Calculated properties

Calculations on AcHO2 in P21 with HSE06 hybrid DFT yield an a-axis length of 4.484 Å, a cell parameter along the b axis of 4.089 Å, a unit-cell edge length c of 6.647 Å, a mass per unit volume of 7.346 g cm⁻³, an average nearest-neighbor distance of 1.721 Å and a conventional-cell β of 105.3 degrees.

With HSE06 hybrid DFT, we obtain for the Nb2WTiO8 (100) surface in Cmmm (film 10.2 angstroms in thickness) (remark: doubtful: it includes the strain energy of another functional's geometry) a surface energy σ of 1.0 J m⁻².

With vdW-DF-C09, we obtain for the Fe3CoNi (110) surface in P4mm (film 5.2 angstroms in thickness) a net magnetic moment μ of 2.1 μB per atom.

Calculations on the Ca6AgGa5 (010) surface in Cmmm (film 7.7 angstroms in thickness) with HSE06 hybrid DFT yield a work function of 3.5 eV.

With HISS, we obtain for the NbMn4P2 (001) surface in P42/mnm (film 9.0 angstroms in thickness) a calculated bandgap energy of 0.0 eV.

With r2SCAN meta-GGA, we obtain for ordered Sn0.375Si0.125Ge0.5 in Amm2 an a-axis length of 4.231 Å, a cell parameter along the b axis of 8.464 Å and a unit-cell edge length c of 12.03 Å.

Calculations on Bi4Sb2SeTe8 in Cm with HSE06+D3(BJ) yield a calculated bandgap energy of 0.8 eV.

Calculations on Nb replacing Ba (Nb_{Ba}) (site 1 of 3) in Ba5Ta4O15 in P-3m1 (substitution level 1/5) with BLYP yield a total spin magnetic moment of the cell of 1.001 Bohr magnetons and a largest local spin magnetic moment μ_spin of 0.691 Bohr magnetons.